Task: estimate the G₀W₀@r2SCAN + r2SCAN relaxation energies result for Zn replacing Al in YAl₃N₄ (space group #8) (ordered alloy, Wyckoff position 2a, coordinated by 4 N at an average distance of 1.96 Å) (remark: may be too deep; the host's gap may be too narrow; not converged with the cell's size; not checked against measurements).
Answer: transition level above valence band (0/-1) 0.71 eV